Simulation summary

| Compound | Symmetry | Case | Functional | Calculated minimum direct band gap [eV] |
|---|---|---|---|---|
| Mg2CdO3 | P-3m1 | on the lattice of Mg2ZnO3 | PBEsol | 2.848 |
| Ge₂O₃H₂ | R3̄, no. 148 | strained +1.5% in shear between [112̄0] and [11̄00] | LDA | 4.634 |